DFT results

DD-r²SCAN predicts that Ir on Ti's site in rutile TiO2 (P42/mnm) (net spin 1 μB at charge 0 and 0 μB at charge -1) (remark: depends on the cell's size; the host also self-traps holes; such barriers missed their lab check, and real ones can be far lower) has a classical capture barrier from the configuration-coordinate curves (hole capture at charge -1) of 0.72 eV and a Marcus capture barrier (hole capture at charge -1) of 0.67 eV.